Calculated properties

Zn at the Zr position (Zn$_\text{Zr}$) in monoclinic zirconium oxide (space group P2$_{1}$/c, no. 14) (charge -1, spin 1/2, about C1 symmetry, nucleus: Zr with 7 O at 2.06 to 2.28 Å, 2.13 Å from the atom with the most spin) was studied in PBEsol on HSE06 geometries (remark: this charge is never the stable one; the isotropic part is numerically unsure by about 3 MHz; the isotropic part lacks core polarization), where its ⁹¹Zr isotropic hyperfine coupling constant equals 8.15 MHz.
Within HSE06, a La–vacancy defect pair (La$_\text{Hf}$–V$_\text{O}$) in ordered Hf$_{0.5}$Zr$_{0.5}$O$_{2}$ (space group Pc, no. 7) (polar orthorhombic phase, Hf and Zr in alternate (001) planes, charge -2, spin 1/2, on the O site with 2 Hf and 1 Zr at a mean 2.11 Å, about C1 symmetry, nucleus: Zr with 6 O at 2.05 to 2.38 Å, 5.06 Å from the atom with the most spin) (remark: hardly checked against measurements for such a metal; much of the isotropic part may be the PAW potential's error; the isotropic part is numerically unsure by about 3 MHz; the orbital term is left out, and may be large; the isotropic part lacks core polarization) is found to have a ⁹¹Zr isotropic hyperfine coupling constant of 20.6 MHz.